Simulation summary

Calculations on La2Y3(0001) in R-3m, no. 166 (14.5-Å-thick slab) with BEEF-vdW yield a surface energy of 1.08 J/m².